DFT results

Pt substituting for Pd (site 1 of 7) in Mo3Pd13 [Amm2] (1 in 26) was studied in r2SCAN+rVV10, where its N(E) within ~0.4 eV of E_F equals 0.839 states/eV per atom.